Calculated properties

crystal & space group & system & functional & V/N [Å^3/atom] \\
\hline
CoFe$_2$ & P-3m1, trigonal & (0001)-plane biaxial strain: -1.5% & PET-OMat-S (machine-learned potential) & 11.2 \\
C$_5$Sn$_3$ & R3m, rhombohedral & - & DFT-HSE06 & 13.7 \\